First-principles data

Within r2SCAN, the 197Au Mössbauer spectrum of Y4AuGaO (Cmcm) is found to have an Au quadrupole splitting of 5.49 mm/s, a main component Vzz of the EFG tensor at Au of 51.7 ×10²¹ V/m² and an asymmetry parameter of the electric field gradient at Au of 0.04. Within r2SCAN, the 197Au Mössbauer spectrum of Sc4Pt3Au (R-3m) is found to have an Au quadrupole splitting of -0.05 mm/s, a main component Vzz of the EFG tensor at Au of -0.47 ×10²¹ V/m² and an asymmetry parameter of the electric field gradient at Au of 0.00. Within r2SCAN, the 193Ir Mössbauer spectrum of Ag3IrCl2F6 (C2/m) is found to have an Ir quadrupole splitting of 4.38 mm/s, a main component Vzz of the EFG tensor at Ir of 26.3 ×10²¹ V/m² and an asymmetry parameter of the electric field gradient at Ir of 0.71. The 193Ir Mössbauer spectrum of Ir2Zn3Al8 (Cmmm) was studied in r2SCAN, where its Ir quadrupole splitting equals -1.75 mm/s, its main component Vzz of the EFG tensor at Ir equals -10.4 ×10²¹ V/m² and its asymmetry parameter of the electric field gradient at Ir equals 0.76. The 197Au Mössbauer spectrum of HfNb2Au (P4mm) was studied in r2SCAN, where its Au quadrupole splitting equals -2.28 mm/s, its main component Vzz of the EFG tensor at Au equals -21.5 ×10²¹ V/m² and its asymmetry parameter of the electric field gradient at Au equals 0.00. The 193Ir Mössbauer spectrum of Fr3LiIrO4 (C2/c) was studied in r2SCAN, where its Ir quadrupole splitting equals 7.90 mm/s, its main component Vzz of the EFG tensor at Ir equals 51.0 ×10²¹ V/m² and its asymmetry parameter of the electric field gradient at Ir equals 0.14. Within r2SCAN, the 197Au Mössbauer spectrum of BaMg10Au2 (Fmmm) is found to have an Au quadrupole splitting of -0.87 mm/s, a main component Vzz of the EFG tensor at Au of -7.97 ×10²¹ V/m² and an asymmetry parameter of the electric field gradient at Au of 0.37. The 197Au Mössbauer spectrum of Sc4AuGaO (Cmcm) was studied in r2SCAN, where its Au quadrupole splitting equals 5.21 mm/s, its main component Vzz of the EFG tensor at Au equals 49.1 ×10²¹ V/m² and its asymmetry parameter of the electric field gradient at Au equals 0.06.